compound, space group, case, functional, "on-site force constant (stiffest axis, with all other atoms held) [eV/Å²]", "on-site force constant (middle axis, with all other atoms held) [eV/Å²]", "on-site force constant (softest axis, with all other atoms held) [eV/Å²]"
c-Si, -, "substitutional S dopant complexed with an O interstitial, charge +1, C1 symmetry, atom: the defect's S, with 3 Si and 1 O as neighbours", DFT (r2SCAN), 13.0, 8.14, 3.76
4H-SiC, P6_3mc, "O on the C site complexed with O on the C site, 4H polytype, charge 0, C1 symmetry, atom: the defect's O with the longer distance to its nearest Si, with 3 Si as neighbours", DFT (r2SCAN), 20.0, 14.0, 9.60